First-principles data

At the r2SCAN+rVV10 level, cleavage on the (0001) plane of PtSe2 [P-3m1] (1T polytype, cut between atomic planes 2.70 Å apart, with Se outermost on both sides) shows a longitudinal elastic stiffness along the plane's normal of 20 GPa.
According to r²SCAN, cleavage on the (10-11) plane of VSi2 [P6222] (C40 structure, a corrugated cut whose sides interlock by 0.03 Å, with Si outermost on both sides) has a longitudinal elastic stiffness along the plane's normal of 395 GPa.